DFT results

Q: What does DFT (r2SCAN) give for RuCuAl (Imma)?
A: The magnetic moment is 0.31 μ_B/atom.

Task: estimate the DFT (LDA) result for Al5GaP5As (Pmm2) (remark: doubtful).
Answer: CBM effective mass 0.32 m₀

Task: estimate the r2SCAN+D3(BJ) result for Al2Se5 (C2/m, #12).
Answer: volume per atom 24.9 Å³/atom

Task: estimate the SCAN result for Pt6GeSi2 (Fmmm).
Answer: near-Fermi-level density of states (DOS, window half-width ≈ 0.4 eV) 0.260 states/eV per atom

Task: estimate the DFT (LDA) result for Li3Ge (Fm-3m, #225).
Answer: enthalpy of formation -0.39 eV atom⁻¹

Q: What does PET-MAD-S 1.6 (machine-learned potential) give for BeHg2SSe2 (Cmc21) (remark: without LO-TO splitting)?
A: The top zone-centre optical mode is 534 cm^-1.

Q: What does hybrid DFT (HSE06) give for CsAgAu2Se2 (C2/m) (+0.8% biaxial strain in the (001) plane)?
A: The volume per atom is 34.9 Å³/atom.

Q: What does SevenNet-l3i5 (machine-learned potential) give for ordered Hg0.25Zn0.75Se0.125S0.125Te0.75 (Cm, #8)?
A: The volume per atom is 29.3 Å³/atom.

Task: estimate the DFT-PBEsol result for IrPt4Ag3 (P3m1) (+1.5% biaxial strain in the (0001) plane).
Answer: cell length a 2.797 Å, c 18.49 Å, calculated density 17.18 g/cm³, average nearest-neighbor distance ⟨dNN⟩ 2.774 Å, shortest Ag–neighbor distance in the first coordination shell 2.797 Å and longest Ag bond length in the first coordination shell 2.881 Å

Task: estimate the hybrid DFT (HSE06) result for Pt3Al4 (R-3m).
Answer: theoretical band gap 0.00 eV

Q: What does TASK give for MgSiO3 post-perovskite (Cmcm) (at 4.5 GPa)?
A: The median of the optical transition energies is 16.69 eV.

Task: estimate the DFT (r2SCAN) result for ordered SrS0.2Se0.8 (Immm, #71).
Answer: direction-averaged hole mass mh (harmonic mean) 0.487 m₀

Task: estimate the SCAN result for LaYSi2O7 (C2/c, #15) (C2 ordering, 33% unlike pairs).
Answer: theoretical band gap 5.16 eV

Q: What does hybrid DFT (HSE06) give for Y2AuPd3 (P4mm) (+0.5% uniaxial strain along [100])?
A: The strain energy per atom is 0.103 meV/atom and the uniaxial stress (+ tensile, − compressive) is 0.332 GPa.

Q: What does optB88-vdW give for AlZn2SbO6 (R3) (on the lattice of ScZn2SbO6) (remark: doubtful)?
A: The direction-averaged hole mass mh (harmonic mean) is 3.069 m₀.

Q: What does DFT (r2SCAN) give for LaPdInGa2 (Imm2, #44) (+1.5% biaxial strain parallel to (100))?
A: The longest In bond length in the first coordination shell is 2.783 Å and the strain component in the direction normal to (100) is -1.221 %.

Q: What does DFT-PBEsol give for a 2D sheet of ScAlCl6 (under an in-plane biaxial strain of +0.75%)?
A: The strain energy per atom is 0.511 meV/atom and the mean in-plane stress (σxx + σyy)/2 (negative in compression) is 0.295 N/m.

Q: What does DFT (r2SCAN) give for CuPd3Au2Sn8 (Pm, #6)?
A: The enthalpy of formation is -0.26 eV atom⁻¹.

Task: estimate the DFT-PBEsol result for ordered GaP0.5As0.375Sb0.125 (P3m1, #156) (uniaxial strain ∥ [11-20]: +2%, transverse dimensions constant).
Answer: strain energy per atom 3.360 meV/atom and uniaxial stress (+ tensile, − compressive) 2.579 GPa

Task: estimate the HSE06+D3 result for carbon ditelluride (Pbcn, #60) (at p = 1.5 GPa).
Answer: theoretical minimum vertical band gap 1.035 eV

Q: What does DFT-PBEsol give for BaCd4GeSi2 (P4/mmm, #123) (remark: without LO-TO splitting)?
A: The top zone-centre optical mode is 377 cm^-1.

Task: estimate the DFT-PBEsol result for TiMnFe2Ir2Al2 (P-4m2, #115).
Answer: magnetic moment 0.39 μ_B/atom

Task: estimate the DFT-PBEsol result for Ta5Pb (Cmmm, #65).
Answer: bulk modulus K 189 GPa

Task: estimate the DFT (r2SCAN) result for Mn16GaGe (C2/m, #12).
Answer: near-Fermi-level density of states (DOS, window half-width ≈ 0.4 eV) 1.090 states/eV per atom